Calculated properties

According to SevenNet-l3i5 (machine-learned potential), trigonal Fe<sub>3</sub>Co<sub>4</sub>Si<sub>2</sub> (P-3m1) has a formation enthalpy of -0.37 eV atom⁻¹.
At the r²SCAN+D3(BJ) level, 1T-VS2 (P-3m1) shows a density of states within about 0.2 eV of the Fermi energy of 0.728 states/eV per atom, a Fermi velocity averaged over the Fermi surface of 3.104 10⁵ m/s, a G<sub>H</sub> of 37.00 GPa, a VRH Young's modulus of 89.35 GPa, a stiffness matrix element C11 of 186.3 GPa and a stiffness matrix element C12 of 31.09 GPa.
At the r²SCAN+D3(BJ) level, triclinic niobium(V) iodide (P-1) (at 6 gigapascals) shows a hole effective mass m<sub>h</sub>* harmonically averaged over directions of 0.355 m₀.
At the TASK level, 1:2 ordered perovskite barium magnesium tantalum oxide shows a computed E<sub>g</sub> of 4.55 eV.
At the PET-OMat-S (machine-learned potential) level, Fe2Co2Pt4Ni5 (Cm) shows a G<sub>H</sub> of 76.72 GPa, a VRH Young's modulus of 200.8 GPa, a Voigt-Reuss-Hill Poisson ratio ν<sub>VRH</sub> of 0.309, a polycrystalline longitudinal sound velocity of 4.593 km s⁻¹, a v<sub>t</sub> (polycrystal) of 2.415 km s⁻¹ and a Debye temperature from elastic constants of 345.0 K.
According to PET-OMAD-S (machine-learned potential), monoclinic Zr<sub>3</sub>In<sub>2</sub>S<sub>6</sub> (C2/m) ((010) biaxial strain, ε = -2.25%) has a ΔE vs. the undeformed cell of 6.920 meV atom⁻¹ and an average in-plane normal stress (+ tensile, − compressive) of -2.265 GPa.
According to DFT-PBEsol, Ga4NP2As (P3m1) (P3m1 order with 20% unlike pairs) has an average volume per atom of 18.5 Å³ per atom.
According to DFT-PBEsol, Nb8Ni3Au (C2/m) has an average volume per atom of 15.6 Å³ per atom.